{"compound": "ferroelectric orthorhombic hafnia", "system": "Al_Hf-Ta_Hf complex", "method": "PBE0", "remark": "some electrons of Al_Hf–Ta_Hf(-6) may be the host's own; Al_Hf–Ta_Hf(-6) may not be converged; some electrons of Ta_Hf(-5) may be the host's own; Ta_Hf(-5) may not be converged", "binding energy (positive if they attract) (Al_Hf(-1) + Ta_Hf(-5) → Al_Hf–Ta_Hf(-6)) [eV]": -0.29}
{"compound": "monoclinic ZrO2", "space_group": "P21/c", "system": "interstitial F next to interstitial H", "method": "HSE", "remark": "F_i–H_i can rearrange into a lower defect; F_i can rearrange into a lower defect", "binding energy (positive if they attract) (F_i(-1) + H_i(+1) → F_i–H_i(0)) [eV]": 0.65, "binding energy (positive if they attract) (F_i(-1) + H_i(-1) → F_i–H_i(-2)) [eV]": -0.07}